Compound & Method & Eckart transmission coefficient for the highest-energy transition state at 100 °C & Eckart transmission coefficient for the highest-energy transition state at 200 °C & Eckart transmission coefficient for the highest-energy transition state at 300 °C & Eckart transmission coefficient for the highest-energy transition state at 400 °C \\
\hline
gas-phase abstraction from B(CH$_{3}$)$_{3}$ by CF$_{3}$ to form B(CH$_{2}$)(CH$_{3}$)$_{2}$ and CHF$_{3}$ & ωB97M-V//ωB97X-D3(BJ) & 4.6 & 2.6 & 1.9 & 1.6 \\